First-principles data

Crystal & Symmetry & System & Functional & Remark & Result \\
\hline
t-phase ZrO₂ (space group P42/nmc) with 6.25 cation% Sn & - & on a (001) polar-phase template at -2% epitaxial strain, in its own energetically favored orientation, one Zr₃₀Sn₂O₆₄ quasirandom configuration & r²SCAN+rVV10 & - & density 6.181 g/cm³; effective polar phonon frequency 201 cm-1 \\
(001) face of bare monoclinic HfO₂ & - & ordered monolayer of the sulfonic acid C10H5F17O3S (R-SO3H → RSO3* + H*, R = 1H,1H,2H,2H-perfluorodecyl, H* on a surface anion), coverage 2.53 molecules nm⁻², 2 per surface cell & rev-vdW-DF2 & includes a rearrangement of the surface & number of gauche bonds in the tails 0 per cell; mean number of bonds to the surface 2 per molecule; mean bond length from the molecule's O to the surface's Hf 2.21 Å \\
a free-standing (001) film of 6 cation layers cut from antipolar orthorhombic (Pbca) Hf0.5Zr0.5O2 & - & indexed on a 10.0 × 5.2 × 5.1 Å cell, Hf and Zr in alternate planes, bare, doped with 2 N for O and 1 O vacancy per 53 Å² cell, dopants in the second cation layer & r²SCAN+rVV10 & not checked against measurements; includes a lasting rearrangement of the host; includes a move of the O vacancy to the surface; the k-mesh can miss a band edge & ionisation energy (face near the dopants) 7.40 eV; ionisation energy (far face) 6.82 eV; electron affinity (face near the dopants) 3.70 eV; electron affinity (far face) 3.11 eV; theoretical band gap (counting any surface states) 3.70 eV \\
(2×2) phase of fcc-site O on Ir(111) at 1/4 ML coverage & - & surface Ir atom (bonded to 9 Ir, and to Ru of the adsorbate; 1.2 Å below the adsorbate-free surface's top heavy atom; one of 2 alike) beside the adsorbed product of the step Ru(EtCp)2 → Ru(EtCp)* + EtCp*, surface coverage 0.98 nm⁻² & r²SCAN on r²SCAN+rVV10 geometries & the product may have lower forms & Bader charge of Ir (ground state) -0.09 e; Bader charge of Ir (with the core hole, counting its charge) -0.25 e; range of the initial-state Ir 4f7/2 shifts over the like atoms (highest less lowest) 0.15 eV \\
α-Al2O3 & R-3c & Ca on Al's site next to interstitial Cu, charge +1, spin 1/2, about C1 symmetry, nucleus: O with 1 Cu at 1.86 Å, 3 Al at 1.87 to 2.08 Å and 1 Ca at 2.31 Å, 1.86 Å from the atom with the most spin & DFT-HSE06 & - & isotropic ¹⁷O hyperfine coupling a -37.6 MHz; axial ¹⁷O hyperfine coupling b (A∥ = a + 2b) -19.6 MHz; quadrupole coupling eQVzz/h of ¹⁷O -2.85 MHz; field-gradient asymmetry η 0.52; net spin on the atom (in its Voronoi cell) 0.105 electrons; net s spin on the atom (in its PAW sphere) 0.005 electrons \\
monoclinic gallium sesquioxide & - & interstitial arsenic, defect charge +5, conc. 1E20 cm-3, w/o free-carrier scattering, directional avg. & PBEsol (partly with r²SCAN force constants) + T-matrix and Boltzmann transport & the same calculation in r2SCAN missed its lab check on dopants that give free carriers; the defect's scattering is probably a little low & lattice thermal conductivity at 300 K (free paths limited by boundaries to 20 nm) 3.80 W/(m K); lattice thermal conductivity at 300 K (free paths limited by boundaries to 100 nm) 5.44 W/(m K); lattice thermal conductivity at 300 K (free paths limited by boundaries to 1000 nm) 8.13 W/(m K) \\
adsorbate-free 4H-SiC(112̄0) surface & - & F atom (bonded to Si of the surface) of reacted HF (split into F (on Si) and H (on C)), surface coverage 0.93 nm⁻² & PBEsol ΔSCF on r²SCAN+rVV10 geometries & other products may be lower & core-level F 1s binding energy (from the vacuum level of the adsorbate-free surface, calibrated to one measured line) 690.61 eV \\
wet-etch reaction in which aqueous HF₂⁻ breaks the Ge-Ge bond of germanium modeled as a Ge(GeH₃)(OH)F-GeH₃ cluster & - & plus 3 explicit H2O, etchant conc. 1 M, proceeding associatively & PBE0-D3(BJ)/SMD//B3LYP-D4 & this method missed its lab check; the change with temperature is unreliable; ωB97M-V's barriers for Ge and SiGe are far above those from measured etch rates & log10 of the Eyring rate per bond in s⁻¹ (80 °C, 1 mol/L of etchant) -7.3 \\
the reaction Ta(CH3)3Cl2* → Ta(CH2)(CH3)2Cl2* + H* on Si-terminated TaSi2(10-12) precovered with 17.7 Ta per nm² & - & 1.53 nm² cell & RPBE//rev-vdW-DF2 & the surface itself rearranges; it may split as it lands; the layer has a lower arrangement that the search missed & activation barrier from the adsorbed reactant 0.40 eV \\
amorphous GaZnO_x (Ga/Zn = 1/2) & - & Zn atom (bonded to 4 O; 3.68 Å from the defect) at an O vacancy holding one H (charge -1; as H on metal; the missing O was bonded to 1 Ga and 2 Zn; nearest metals Zn at 1.3 Å, Zn at 2.0 Å, Ga at 2.7 Å, Ga at 3.2 Å and Ga at 3.4 Å) & HSE06 on r²SCAN geometries & such values missed their lab check; a learned potential made the glass; metals trap two of the electrons, and in HSE06 such forms are almost never as stable as charge +1 & quadrupole coupling C_Q of ⁶⁷Zn 20.3 MHz \\
complex formed between Nb(CH₃)₃Cl₂ and CH₃ prior to the gas-phase abstraction yielding Nb(CH₂)(CH₃)₂Cl₂ and CH₄ & - & doublet spin state & ωB97M-V//ωB97X-D3(BJ) & not checked against measurements & enthalpy at 298 K relative to the separated reactants -2.4 kJ/mol \\
α-tellurium(IV) oxide & - & bismuth-on-tellurium substitution, μi = μi(pure element) for every species & rev-vdW-DF2 with HSE06 band edges & not checked against measurements & formation energy with Fermi level in mid gap -0.78 eV; most stable charge with Fermi level in mid gap -1 e \\